DFT results

At the rev-vdW-DF2//r2SCAN+rVV10 level, the reaction SbCl3(g) → SbCl2* + Cl* (dissociative adsorption; the two halves go to the two atoms of one dimer) at whichever two nearby dimer atoms give the lowest path (bare Si and bare Si) on 2×1-reconstructed clean Si(001) (2.36 nm² simulation cell) (remark: not checked against measurements) shows an adsorption energy before reaction (negative if bound) of -0.75 eV and a ΔE_rxn from the separated reactants to the product of -2.94 eV.
According to rev-vdW-DF2//r2SCAN+rVV10, the etch step (*O)2SiF2 + CHF3(g) → (*O)SiF3 + *OCHF2 (CHF3 breaking the Si-O back bond) on amorphous SiO2 with 4.1 F per nm² (at the Si that starts bonded to F at 1.56, F at 1.58, O at 1.60 and O at 1.61 Å, whose 1.61 Å bond breaks, 1.45 nm² cell) (remark: not checked against measurements; one patch of a glass that a learned potential made; one site of one small amorphous model; the surface is metastable, as it has a lower form) has a reactant adsorption energy (negative if bound) of -0.30 eV and a reaction energy ΔE_r (product relative to isolated reactants) of -0.11 eV.